Computed values

At the DFT (PBE) level, NbW3 (Cmmm) (remark: doubtful: it includes the strain energy of another functional's geometry) shows an energy of formation of 0.0 eV per atom.
At the r²SCAN+rVV10 level, an atomically thin sheet of NbMoS4 shows a work function of 6.2 eV.
At the DFT (PBE) level, a slab cut parallel to the (001) plane of HfC (roughly 9 Å in thickness, outermost Hf sites occupied by Ta) shows a density of states within about 0.2 eV of the Fermi level of 0.188 states/eV per atom.
According to WC, tetragonal Pd5InP (P4/mmm, no. 123) has a density of states within about 0.4 eV of the Fermi level of 0.227 states/eV per atom.
At the DFT (r2SCAN) level, orthorhombic RuIr2NiSi8 (Cmmm, no. 65) shows an energy of formation of -0.4 eV per atom.
At the DFT (PBEsol) level, trigonal ordered InP0.5Sb0.5 (P3m1, no. 156) shows an elastic Debye temperature of 223.3 K.
According to DFT (PBE), the (100) surface of TaMoN (P4/nmm) (4.6 Å film) has a mean distance to the nearest neighbour of 2.059 Å, a distance between the film's outermost nuclei of 3.086 Å and a shortest distance between two atoms of 1.996 Å.
According to DFT (PBEsol), the (001) surface of TiMo (P21/m) (10.1 Å film) has a density of states within about 0.2 eV of the Fermi level of 1.323 states/eV per atom.
At the DFT (PBEsol) level, substitutional titanium on the tantalum site in cubic KTaO3 (Pm-3m, no. 221) (1/8 substitution) (remark: doubtful) shows a net spin moment of the cell of 0.005 μB and a largest spin moment on one atom of 0.000 μB.
At the SevenNet-l3i5 (machine-learned potential) level, the (100) surface of AlGa2N3 (Imm2) (4.7 Å film) shows a surface energy of 1.9 J/m².
As measured, NaF (Fm-3m) has a = 4.634 Å (villiaumite, rock salt, 298 K, X-ray diffraction) and a density of 2.806 g/cm³. According to DFT (PBEsol), rock-salt NaF has a lattice constant a of 4.629 Å, a density of 2.812 g/cm³, a mean distance to the nearest neighbour of 2.314 Å and a mean distance from Na to its 6 nearest neighbours of 2.314 Å.
According to MACE-MPA-0 (machine-learned potential), triclinic Cs2Zn2B2AsP3O16 (P1, no. 1) has a transverse speed of sound in a polycrystal of 2.098 km/s and an elastic Debye temperature of 277.0 K.